Calculated properties

formula  space group  functional  reflectivity (450 nm) [%]  reflectivity (550 nm) [%]  reflectivity (633 nm) [%]  reflectivity (650 nm) [%]
CaIrAl6  P4/mmm  r²SCAN  51  50  44  47
intermetallic Mg6PtAg  #166  r²SCAN  73  74  65  64